Formula, Symmetry, System, Functional, Remark, log₁₀(N_vac/N_host) for a trapped Ar fraction of 0.5 at T = 100 °C, log₁₀(N_vac/N_host) for a trapped Ar fraction of 0.5 at T = 400 °C, log₁₀(N_vac/N_host) for a trapped Ar fraction of 0.5 at T = 800 °C
trigonal Ta2N (tantalum heminitride), P-31m, "Ar bound to the N vacancy, the lowest of the inequivalent N sites", PBEsol on rescaled r2SCAN geometries, "not checked against measurements; the lowest interstitial has a host atom off its site, which may take a high barrier to reach; in the undisturbed crystal it would dissolve less, bind to vacancies more strongly and perhaps move faster", -17.1, -9.8, -6.4